{"formula": "H-passivated Si(110)", "case": "reaction SnH4(g) + H* → SnH3* + H2(g) (exchange with a surface group; the molecule's Sn atom gives one of its own H atoms to the leaving group, and takes the surface's) at a surface Si atom, 1.25 nm² supercell", "xc": "r2SCAN+rVV10", "remark": "not checked against measurements", "adsorption energy of the reactant before it reacts (negative values mean binding) [eV]": -0.17, "reaction energy ΔE, separated reactants → separated products [eV]": -0.42, "reaction energy ΔE, separated reactants → adsorbed products (before desorption) [eV]": -0.45, "desorption energy of the gaseous product [eV]": 0.03}